Computed values

Compound & Symmetry & System & Functional & Remark & Result \\
\hline
Li$_{2}$MgTl & #225 & - & r2SCAN + Boltzmann transport with electron-phonon scattering & this method missed its lab check on Hall coefficients for a constant mean free path & ordinary Hall coefficient for ω$_{cτ}$ ≪ 1 at 295 K (R$_{H}$ < 0 for electrons) 1.32 ×10⁻¹⁰ m³/C; μ$_{Hall}$ (T = 295 K, e-ph scattering only) 12 cm² V⁻¹ s⁻¹ \\
LaAuSn & #186 & r2SCAN structure & r2SCAN with spin–orbit coupling + Boltzmann transport with a constant mean free path & the same calculation in r2SCAN missed its lab check; its Fermi surface is small, so slight doping could change this greatly & ordinary Hall coefficient R$_{0}$ at 295 K in a weak field parallel to a (negative for electron-like carriers) -35.4 ×10⁻¹⁰ m³/C; 295 K low-field ordinary Hall coefficient (B along c, electrons negative, holes positive) 239 ×10⁻¹⁰ m³/C; orientationally averaged weak-field ordinary Hall coefficient at 295 K 56.2 ×10⁻¹⁰ m³/C \\
Y$_{2}$Rh$_{3}$Sn$_{5}$ & #36 & r2SCAN structure, axes a < c < b & PBEsol + Boltzmann transport with a constant mean free path & the same calculation in r2SCAN missed its lab check; so anisotropic that a polycrystal's value can lie far from the mean & ordinary Hall coefficient R$_{0}$ at 295 K in a weak field parallel to a (negative for electron-like carriers) 9.15 ×10⁻¹⁰ m³/C; ordinary low-field Hall coefficient R$_{H}$ for B ∥ b at 295 K (negative for electrons) 4.02 ×10⁻¹⁰ m³/C; 295 K low-field ordinary Hall coefficient (B along c, electrons negative, holes positive) 3.08 ×10⁻¹⁰ m³/C; orientationally averaged weak-field ordinary Hall coefficient at 295 K 5.42 ×10⁻¹⁰ m³/C \\
RbCu$_{4}$Se$_{3}$ & #123 & r2SCAN structure & LAK + Boltzmann transport with a constant relaxation time & the same calculation in r2SCAN missed its lab check on Hall coefficients for a constant mean free path; so anisotropic that a polycrystal's value can lie far from the mean & ordinary Hall coefficient R$_{0}$ at 295 K in a weak field parallel to a (negative for electron-like carriers) 11.6 ×10⁻¹⁰ m³/C; 295 K low-field ordinary Hall coefficient (B along c, electrons negative, holes positive) 3.70 ×10⁻¹⁰ m³/C; orientationally averaged weak-field ordinary Hall coefficient at 295 K 8.99 ×10⁻¹⁰ m³/C \\
LuOs$_{2}$ & #194 & r2SCAN structure & HSE06 + Boltzmann transport with a constant relaxation time & the same calculation in r2SCAN missed its lab check on Hall coefficients for a constant mean free path; a component's sign depends on the scattering that is assumed; so anisotropic that a polycrystal's value can lie far from the mean & ordinary Hall coefficient R$_{0}$ at 295 K in a weak field parallel to a (negative for electron-like carriers) 1.17 ×10⁻¹⁰ m³/C; 295 K low-field ordinary Hall coefficient (B along c, electrons negative, holes positive) -0.683 ×10⁻¹⁰ m³/C; orientationally averaged weak-field ordinary Hall coefficient at 295 K 0.551 ×10⁻¹⁰ m³/C \\
YMgAl & P-62m & r2SCAN structure & PBEsol + Boltzmann transport with a constant mean free path & the same calculation in r2SCAN missed its lab check; the mean Hall coefficient's sign depends on the scattering that is assumed; so anisotropic that a polycrystal's value can lie far from the mean & ordinary Hall coefficient R$_{0}$ at 295 K in a weak field parallel to a (negative for electron-like carriers) -38.5 ×10⁻¹⁰ m³/C; 295 K low-field ordinary Hall coefficient (B along c, electrons negative, holes positive) -18.1 ×10⁻¹⁰ m³/C; orientationally averaged weak-field ordinary Hall coefficient at 295 K -31.7 ×10⁻¹⁰ m³/C \\
LiMgAuSn & F-43m & r2SCAN structure & r2SCAN + Boltzmann transport with a constant mean free path & this method missed its lab check; the lattice has imaginary phonons at 295 K in one or more functionals; the bands' parts of the mean Hall coefficient nearly cancel, so unequal scattering could change even its sign & ordinary Hall coefficient for ω$_{cτ}$ ≪ 1 at 295 K (R$_{H}$ < 0 for electrons) 2.10 ×10⁻¹⁰ m³/C \\
LiLaSn$_{2}$ & #63 & r2SCAN structure, axes c < a < b & r2SCAN + Boltzmann transport with a constant mean free path & this method missed its lab check; so anisotropic that a polycrystal's value can lie far from the mean & ordinary Hall coefficient R$_{0}$ at 295 K in a weak field parallel to a (negative for electron-like carriers) -29.9 ×10⁻¹⁰ m³/C; ordinary low-field Hall coefficient R$_{H}$ for B ∥ b at 295 K (negative for electrons) 1.89 ×10⁻¹⁰ m³/C; 295 K low-field ordinary Hall coefficient (B along c, electrons negative, holes positive) -19.5 ×10⁻¹⁰ m³/C; orientationally averaged weak-field ordinary Hall coefficient at 295 K -15.8 ×10⁻¹⁰ m³/C \\